DFT results

Y3IrAl3SnGe (P-6), -0.75% uniaxial strain along [11-20] by DFT (r2SCAN) -> calculated Eg 0.0 eV